Simulation summary

## ordered Ga0.75Al0.25Sb (I-42m)
r2SCAN+rVV10 with independent particles and G0W0's gap, where absorption reaches 1 per μm results
remark: by direct transitions alone, 0.11 eV above the indirect gap
photon energy at which the absorption coefficient reaches 1 μm⁻¹: 1.25 eV

## cubic K3Sb (Fm-3m)
r2SCANh results
formation energy from the elements: -0.55 eV/atom
experimental value: K3Sb (phase not stated): formation enthalpy -188.4 kJ/mol

## KNaMg2H2F4 (P4/mmm), (210) surface plane
r2SCAN+rVV10 results
E_surf: 0.78 J/m2

## VB2 (I41/amd)
r2SCAN results
shear modulus: 241 GPa
Young's modulus E: 570 GPa
experimental value: VB2 (P6/mmm): Young's modulus 510 GPa